First-principles data

| compound | symmetry | case | functional | result |
|---|---|---|---|---|
| tetragonal CrMn4B3 | I4/mcm | double counting: fixed, bands: r2scan, kelvin: 600 | r2SCAN+DMFT at 600 K with a fixed double counting | smaller of the magnetic-ion shares of the valence and conduction band edge states in DMFT, taken as 0 when no gap exists or a wide band sets it 0.00 % |
| luzonite-type Ga3AlAs4 | - | - | AFQMC on the volume (with the RPA's size correction) | bulk modulus K calculated with AFQMC 80 GPa; AFQMC equilibrium volume 22.63 Å3/atom; AFQMC volume correction -0.7 % |
| orthorhombic YInN2 | Pmn2_1 | - | r2SCAN | heat of formation -1.00 eV per atom |
| orthorhombic Ti3Ru2Ir3Si2O20 | Cmm2 | - | r2SCAN+U | heat of formation -2.12 eV per atom |
| K2CuMn2(SH)S3 | Cm | - | HSE06 | theoretical min. direct gap 3.39 eV |
| orthorhombic CsMn2SbBr2 | Cmm2 | - | the learned potential PET-OMATPES, at its own relaxed structure and not DFT's | equilibrium volume predicted by a machine-learned interatomic potential 30.51 Å3/atom; formation energy from a machine learning potential at its own optimized geometries -1.065 eV per atom; MLIP energy above competing phases (MLIP-relaxed structures) 81 meV atom⁻¹ |
| tetragonal Mg2SiSe4 | I-4 | - | HSE06 | theoretical min. direct gap 3.36 eV |
| rhombohedral Fe3GaO6 | R32 | - | r2SCAN+U | magnetic moment per atom 0.00 μB per atom |
| monoclinic CaAl5P3 | P2_1/c | - | r2SCAN | heat of formation -0.60 eV per atom |
| trigonal La2MoO6 | P-3c1 | - | r2SCAN | heat of formation -3.05 eV per atom |
| orthorhombic NaNiOsO4 | Pmc2_1 | - | r2SCAN+U | magnetic moment per atom 0.08 μB per atom |
| Rb3VS4 | I-43m | - | HSE06 | theoretical band-gap energy 2.61 eV |
| orthorhombic NaFe2SbO6(011) slab | Pbcm | - | r2SCAN+U | surface formation energy 0.98 J m⁻² |
| monoclinic MnAl2VSe5 | Cm | - | r2SCAN | density 4.42 g/cm3; energy relative to competing phases 45 meV atom⁻¹; cohesive energy 4.06 eV per atom |
| CuFe2SnC2O4F12 | C2/c | - | r2SCAN+rVV10 | K_0 57 GPa |
| tetragonal CrAgAl2 | P4/mmm | - | r2SCAN | volume per atom 17.3 Å3/atom |